Within PBEsol, Y2Co2In (P4/mbm) is found to have a computed band gap of 0.0 eV. orthorhombic Pb3O4 (Pbam) was studied in SOGGA11, where its computed band gap equals 1.5 eV. As measured, Pb3O4 (red lead, P42/mbc) has a band gap of 2.25 eV. RbZnSeH (R-3m) was studied in PBEsol+D3(BJ), where its computed band gap equals 1.9 eV. rhombohedral Nb5CN4 (R-3m) was studied in r2SCAN, where its computed band gap equals 0.0 eV. monoclinic Ti3Si5Ge (C2) (-2.25% [100] uniaxial strain) was studied in PBEsol, where its computed band gap equals 0.0 eV. Within HSE06, rhombohedral CsInI3 (R-3c) (in the CsInBr3 lattice) is found to have a computed band gap of 0.0 eV. TiSi3O8 (Cmmm) was studied in TM, where its computed band gap equals 1.8 eV. Pb2SnSiSb4 (I-4) was studied in MS0, where its computed band gap equals 0.0 eV. Within HSE06, AuIn2Bi (R3m) (on the lattice of AgIn2Bi) is found to have a computed band gap of 0.0 eV. Within HSE03, tetragonal Cd2InVAs4 (I-4) ((001) biaxial strain, ε = +0.75%) (remark: doubtful: the k-points may have missed a band edge, or a crossing of bands) is found to have a computed band gap of 0.4 eV. trigonal Nb3WAl2C2 (P3m1) was studied in LDA, where its computed band gap equals 0.0 eV. orthorhombic Fe3CoPt2Ni2 (Pmmm) (ε = +1.5% along [100], all other strain components zero) was studied in PBEsol, where its computed band gap equals 0.0 eV.